Computed values

- BaMnN3 in Cmcm: r2SCAN meta-GGA mean Bader effective charge QB of Ba 1.50 e, mean Bader effective charge QB of Mn 1.37 e, mean Bader effective charge QB of N -0.96 e
- Y2SnSi in P21/m, No. 11: r2SCAN meta-GGA elastic constant C11 161 GPa, elastic constant C12 30.2 GPa, elastic constant C13 41.0 GPa, elastic constant C22 147 GPa, elastic constant C23 62.4 GPa, elastic constant C33 136 GPa
- Tb3Ir2Ge3 in Cmcm: r2SCAN meta-GGA Fermi-level density of states g(EF) in the presence of SOC 0.38 per eV per atom
- PbMnBr6 in P-31m, No. 162: r2SCAN+U+rVV10 hull distance 167 meV/atom, density 4.64 g cm⁻³, formation energy per atom including spin-orbit coupling -0.667 eV per atom